Simulation summary

uncoated rutile-phase TiO$_2$(110), ordered monolayer of the alcohol C8H18O (R-OH → RO* + H*, R = octyl, H* on a surface anion), grafting density 5.23 molecules/nm², 2 per simulation cell; optB88-vdW on rev-vdW-DF2 geometries (remark: not checked against measurements; sensitive to the slab's thickness; protons moved, so the layer isn't quite the equation's product); SAM formation energy per molecule vs the unfunctionalized surface and gas-phase precursor (negative if exothermic) -1.79 eV
InAlP2 [P-4m2], K on In's site; r2SCAN with HSE06 band edges (remark: such peaks were too low in GaN); free-to-bound emission peak (radiative hole capture, initial q = -2) 1.02 eV
amorphous W36Si24C40, melt-quenched; PBEsol (remark: some light atoms bonded to each other; a learned potential made the glass); mass density 10.6 g/cm³
a-Ga-Zn-O (cation ratio Ga:Zn = 1:1), O atom (bonded to 1 Ga and 3 Zn; to 1 Ga and 2 Zn without the defect; 3.02 Å from the defect) at interstitial H (charge -1; as H on metal; nearest metals Zn at 1.7 Å, Zn at 1.7 Å, Zn at 2.8 Å, Zn at 3.1 Å and Ga at 3.2 Å); r2SCAN (remark: not checked against measurements; a learned potential made the glass; usually not the lowest form at this charge; without the cell's charged background, about 0.2 eV higher per unit of positive charge; with the core hole its sign may differ); initial-state O 1s core-level shift (CLS) from the mean O binding energy in the defect-free film -0.01 eV; initial-state ΔBE(O 1s) vs. the same atom without the defect -0.07 eV
amorphous mixed oxide of indium, gallium and zinc in the atomic proportions 3:1:2, In atom (bonded to 5 O; to 6 O without the defect; 2.12 Å from the defect) at an O vacancy (charge 0; the missing O was bonded to 4 In; nearest metals In at 2.0 Å, In at 2.1 Å, In at 2.2 Å, In at 2.6 Å and Ga at 3.5 Å); LAK on r2SCAN geometries (remark: such values missed their lab check, which had only other elements; a learned potential made the glass; includes a lasting rearrangement of the glass); C_Q(¹¹⁵In) 213 MHz
amorphous mixed oxide of indium, gallium and zinc in the atomic proportions 3:2:1, O atom (bonded to 1 In and 3 Ga; to 3 Ga without the defect; 2.56 Å from the defect) at interstitial H (charge +1; as a hydroxyl; nearest metals Ga at 2.4 Å, Ga at 2.6 Å, Ga at 2.6 Å, In at 2.6 Å and In at 2.9 Å); r2SCAN (remark: not checked against measurements; a learned potential made the glass; without the cell's charged background, about 0.2 eV higher per unit of positive charge; with the core hole its sign may differ); initial-state O 1s core-level shift (CLS) from the mean O binding energy in the defect-free film 0.40 eV; initial-state ΔBE(O 1s) vs. the same atom without the defect 0.12 eV
a-In-Ga-O (cation ratio In:Ga = 3:1), O atom (bonded to 2 In and 1 Ga; 2.99 Å from the defect) at an O vacancy holding one H (charge -1; as H on metal; the missing O was bonded to 3 In and 1 Ga; nearest metals In at 2.1 Å, In at 2.2 Å, Ga at 2.5 Å, In at 2.7 Å and In at 3.6 Å); HSE06 on r2SCAN geometries (remark: such values missed their lab check; a learned potential made the glass; it may ionize in a larger cell; metals trap two of the electrons, and in HSE06 such forms are almost never as stable as charge +1); C_Q(¹⁷O) 5.93 MHz
Cd-doped Ge (Fd-3m, 3.12 at.% substitutional Cd, 1.4×10²¹ cm⁻³), neutral dopants in a periodic supercell, undoped r2SCAN lattice parameters, without SOC, CBM taken at L; LAK on r2SCAN geometries (remark: not checked against measurements); conduction band edge shift ΔE$_c$ on doping (lowest split level) 0.073 eV; spectral weight of the lowest CBM-derived level 70 %; ΔE of the second-lowest split CBM level (doped minus undoped) 0.447 eV; spectral weight of the first excited sublevel of the split conduction band minimum (CBM) 14 %
Ir [Fm$\bar{3}$m], Ru-O complex (substitutional Ru and off-center substitutional O on two Ir sites), cell with 108 lattice sites, actual separation 2.96 Å, nominal site separation 2.72 Å, 1 bridging host atom, O 3-fold coordinated to Ir; r2SCAN; relaxation volume change ΔV$_{rel}$ on pairing 0.1 Å^3; maximum host-atom displacement 0.11 Å; net Bader charge of ruthenium 0.38 e; d$_{min}$(Ru-Ir) 2.67 Å; off-centre shift of ruthenium relative to its lattice site 0.03 Å; net Bader charge of oxygen -0.79 e
CuAl$_2$ [I4/mcm], free-standing (110) nanofilm (thickness 3.11 nm), 29 atomic planes, both surfaces truncated at the Al plane 1.35 Å above the next Al plane, ordered array of 4.9 F adatoms per nm² on the upper surface, current in the [001] direction at 300 K, site-projected within atomic spheres; r2SCAN; ballistic conductance projected onto layer 24 from the top (Al), normalised to the total 1.7 %; ballistic conductance projected onto layer 25 from the top (Al), normalised to the total 3.3 %; ballistic conductance projected onto layer 26 from the top (Al), normalised to the total 1.4 %; ballistic conductance projected onto layer 27 from the top (Cu), normalised to the total 7.9 %; ballistic conductance projected onto layer 28 from the top (Al), normalised to the total 1.4 %; ballistic conductance projected onto layer 29 from the top (Al), normalised to the total 3.3 %
wurtzite BeO [P63mc], S migration by the vacancy mechanism, path: the lowest for long-range travel within one plane, on O's site, paired with a vacancy of O, charge +2; PBEsol (remark: not checked against measurements); migration barrier E$_m$ 2.39 eV
a 4-atom Au cluster on α-cristobalite SiO2(101) with 2.4 OSiMe3 and 2.4 OH per nm², lowest form found, unreacted with the surface; r2SCAN+rVV10 (remark: this method missed its lab check; may include a change of the surface itself; an atom lies within the surface; the flat form isn't level); energy gain per atom on clustering of isolated adatoms (positive if clustering is favorable) 1.55 eV; reaction energy for cluster(N) → cluster(N−1) + isolated adatom, all adsorbed 2.47 eV; formation energy per metal atom (reference: bulk metal) 1.59 eV; E$_b$/n relative to isolated gas-phase atoms (positive = bound) 2.23 eV; energy required to break up into separate 2- and 2-atom clusters on the surface 0.40 eV
fluorite CaF$_2$, La on the Ca site (LaCa), net spin moment: 1 μB for charge 0, 0 μB for charge -1, metastable defect configuration for charge 0; r2SCAN (remark: this method missed its lab check); (0/−) level relative to the valence band maximum 7.31 eV; (0/−) level's depth below the conduction band minimum 0.73 eV
reaction MoHCp(CO)3* + O* → MoHCp(CO)2* + CO2* on Mo(110) precovered with 11.4 O per nm², 1.75 nm² of surface per periodic cell; optB88-vdW//rev-vdW-DF2 (remark: the same calculation in rev-vdW-DF2 missed its lab check on clean surfaces' barriers; the layer has a lower arrangement that the search missed; the barrier may be far too high, as the path may not begin at the reactant's lowest pose; the layer rearranges into a higher form than its reference, and a lower one may exist; the clean surface's cell may differ in width; the clean surface's value is doubtful); transition-state energy relative to that on the clean surface, both referenced to the gas phase 4.18 eV
gas-phase dissociative ionization e⁻ + Hf(NMe2)3(NEtMe) → Hf(NMe2)2(NEtMe) + NMe2⁺ (rearranged) + 2 e⁻; PBE0-D3(BJ)//ωB97X-D3(BJ) (remark: not checked against measurements); reaction threshold energy from thermochemistry at 0 K 9.86 eV
the reaction SiH2Cl2* → SiHCl2* + H* on Si-terminated C54-TiSi2(111) precovered with 3.9 (Cp) per nm², 1.82 nm² cell; optB88-vdW//rev-vdW-DF2 (remark: the same calculation in rev-vdW-DF2 missed its lab check on clean surfaces' barriers; the layer has a lower arrangement that the search missed; the barrier may be too high, as the path starts above the reactants' lowest state; the surface itself rearranges; the layer rearranges into a higher form than its reference, and a lower one may exist; the saddle is mainly another motion than the bond's breaking); activation energy from the adsorbed reactant 0.95 eV; E$_{TS}$ − E(gas-phase reactant) 0.47 eV